Q: What does PBEsol ΔSCF on r2SCAN geometries give for Al on Ga's site next to interstitial H in InGaZnO4 (P2/m) (Ga and Zn ordered in rows, charge +1, atom: Zn with 5 O at 1.93 to 2.25 Å, 2.2 Å from the defect) (remark: such values missed their lab check, which had only other elements)?
A: The ΔEB(Zn 2p) relative to the perfect crystal is 0.66 eV.